nevskite (BiSe) (P-3m1), neutral Bi vacancy (site 3 of 3), 36-atom cell, Se-rich; SevenNet-0+D3(BJ) (machine-learned potential); formation energy 1.17 eV
WMoS2Se2 (P-6m2), neutral S vacancy, 24-atom cell, from the pure elements; LAK (remark: doubtful: it includes the strain energy of another functional's geometry); formation energy 3.05 eV
MgSr2B2S6 (C2/m), neutral strontium vacancy defect (Vac_{Sr}), 33-atom cell, from the pure elements; PET-OMat-S+D3(BJ) (machine-learned potential); formation energy 5.94 eV
H12CrN4Cl2I (C2/m), neutral nitrogen-on-chlorine antisite defect (N_{Cl}), 40-atom cell, from the pure elements; DFT-PBEsol; formation energy 2.56 eV